Simulation summary

Al$_{3}$NPAs (Imm2); PET-OMAD-S (machine-learned potential) (remark: without LO-TO splitting); highest optical phonon frequency at Γ: 501 cm-1
ordered Zr$_{0.5}$Ti$_{0.5}$O$_{2}$ (I$\bar{4}$m2); DFT (PBEsol); lowest zone-centre optic mode frequency (negative when imaginary): -134.9 cm-1; average high-frequency dielectric constant: 5.604